Computed values

Formula & Space group & Case & Functional & Density of states within about 0.4 eV of the Fermi level [states/eV per atom] \\
\hline
PdAuAg6 & P-6m2 & - & DFT (PBEsol) & 0.281 \\
HfTi$_5$V$_2$N$_4$ & Pm, No. 6 & neutral N$_{\mathrm{i}}$ defect, 36-atom cell & rev-vdW-DF2 & 0.564 \\